Calculated properties

rev-vdW-DF2 predicts that CdPb3Cu2O6 (P4mm, no. 99) (on the lattice of CdSn3Cu2O6) has a magnetization M of 0.02 μB/atom.

PBE+D3(BJ) gives WMo2VSe8 (P-6m2, no. 187) (+1.5% biaxial strain in the (0001) plane, other dimensions held) a magnetization M of 0.07 μB/atom.